Calculated properties

CuScTi11O24 [P-1] by r²SCAN+U → bulk modulus B_0 185 GPa
MgBeSi2N4 [Pc] by an optimally tuned hybrid (PBE-based) → theoretical smallest vertical gap minus fundamental gap at the optimally tuned hybrid level 0.30 eV, SR exact-exchange weight from optimal tuning 29.4 %, Wannier spread Ω of the orbital used for tuning 1.23 Å²
CuLa₃O₃Se₂ [P4/nmm] by DFT-r2SCAN → net magnetization 0.00 Bohr magnetons per atom
(221) L12 InPt₃ surface by DFT-r2SCAN → surface energy σ 1.58 J/m²
Al₂₄SnGe₄TcO₄₈ [C2/m] by DFT-r2SCAN → mean atomic volume 10.1 Å3/atom
AlZnSbTe [R3m] by r²SCAN+rVV10 → calculated density 4.94 g/cm3, E_compound − E_competing phases 9 meV atom⁻¹, E_coh per atom 3.04 eV atom⁻¹
Pt₃Ni₂V₄ [Immm] by DFT-r2SCAN → bulk modulus B_0 215 GPa
Sr2Ru3O12 [I41/a] by DFT-r2SCAN → formation energy per atom -1.46 eV atom⁻¹
LiBaSr2CuSc2O5Te2 [I-4m2] by G₀W₀@r²SCAN → theoretical minimum direct gap minus fundamental gap from G0W0, excluding exciton binding 0.08 eV
Ba6RuSn2 [Fm-3m], (111) surface by r²SCAN+rVV10 → WF 2.65 eV
RaSr2Ge2Si2Se [I4cm] by r²SCAN+rVV10 → mean atomic volume 28.9 Å3/atom
HgTe [P6₂22] by r²SCAN+rVV10 → formation energy per atom -0.11 eV atom⁻¹; vs experiment: HgTe (F-43m): formation enthalpy -33.9 kJ/mol, or -0.176 eV/atom (298 K)
(001) KH₁₁C₆O₂ surface [P1̄] by HSE06, as a correction to r²SCAN+rVV10 → IP (HSE06) 6.48 eV, EA (HSE06, most stable surface) -0.05 eV
ZnScGaO4 [P2/m], no spin by DFT-r2SCAN → calculated density 5.12 g/cm3, E_coh per atom 5.40 eV atom⁻¹
Sc₇CuS₆ [R3̄] by DFT-r2SCAN → rigidity modulus 63 GPa, E 156 GPa
Ca₄NaCsSiAs₂ [P2/m] by DFT-r2SCAN → net magnetization 0.00 Bohr magnetons per atom
NdKTe₂ [R3̄m] by DFT-HSE06 → calculated density 4.81 g/cm3
Ru₄Li₅O₁₂ [P2/m] by DFT-r2SCAN → formation energy per atom -1.54 eV atom⁻¹
Sr₂GeAs₂ [Pmc2₁] by r²SCANh → calculated density 4.64 g/cm3, E_compound − E_competing phases 159 meV atom⁻¹
TiMo2B2 [P4/mbm], (301) surface by DFT-r2SCAN → surface energy σ 3.37 J/m²
Au₃PdMo₇V [P4₂mc] by DFT-r2SCAN (remark: the magnetic order is undecided) → maximum atomic magnetic moment μ_max 0.49 μ_B, volume magnetization μ_0M 0.00 T, magnitude of the spin polarization at the Fermi level 0.00 %, energy gain of the FM state over the most stable alternative spin configuration -1 meV per magnetic atom
Hf₂MgSrS₆ [C2/m] by DFT-HSE06 → theoretical electronic band gap 2.57 eV
Ga₄CuCo₃ [Im3̄m] by r²SCAN+rVV10 → bulk modulus B_0 171 GPa
infinite-layer NiLaO₂ by DFT-r2SCAN → calculated density 7.26 g/cm3, E_compound − E_competing phases 145 meV atom⁻¹, E_coh per atom 6.02 eV atom⁻¹, DOS at E_F 0.10 per eV per atom
Ni₁₅O₁₆ [R3̄m] by DFT-r2SCAN → formation energy per atom -1.13 eV atom⁻¹
Mg3CrO4(SO4)2 [I41/amd] by DFT-r2SCAN → net magnetization 0.00 Bohr magnetons per atom
(112) Ga₂GeS surface [P4̄m2] by DFT-r2SCAN → ionization energy 5.11 eV
Ga₂In₄O₉ [C2/m] by DFT-HSE06 → theoretical min. direct gap 3.01 eV, theoretical energy gap including spin-orbit interaction 3.02 eV, calculated density 6.38 g/cm3, E_compound − E_competing phases 37 meV atom⁻¹
Ni2MnRe2TeO14 [P-31c] by r²SCAN+U+rVV10 (remark: the magnetic order is undecided) → net magnetization 0.05 Bohr magnetons per atom
Ga₄Ni₆Mg₉O₂₁ [Cm] by DFT-HSE06 → formation energy per atom -2.19 eV atom⁻¹
(110) In₇Au₃ surface [Im3̄m] by DFT-r2SCAN → surface energy σ 0.51 J/m²
Ga₃Nb [I4/mmm] by DFT-HSE06 → theoretical electronic band gap 0.00 eV